Simulation summary

compound & space group & case & method & remark & result \\
\hline
PtNiCu2Al6 & Cm, no. 8 & - & PBEsol & - & density of states within about 0.2 eV of the Fermi energy 0.196 states/eV per atom; Hill-averaged shear modulus G_H 80.45 GPa; polycrystalline Young's modulus (Hill) 200.9 GPa; Poisson's ratio (Voigt–Reuss–Hill average) 0.249; longitudinal sound speed in the polycrystalline material 6.254 km s⁻¹; transverse wave speed c_T in a polycrystalline solid 3.617 km s⁻¹ \\
BaSr2Fe2O6 & I4/mmm, no. 139 & (101) slab, 7.6-Å-thick slab & HISS & not the ground state & largest on-site spin moment 4.050 μ_B \\
UNCl & P4/nmm, no. 129 & - & MS1 & doubtful & density of states within about 0.2 eV of the Fermi energy 0.890 states/eV per atom; DOS spin polarization near E_F 100 % \\
ordered TiS1.5Se0.5 & Pm, no. 6 & - & r²SCAN+D3(BJ) & - & density of states within about 0.4 eV of the Fermi energy 0.196 states/eV per atom \\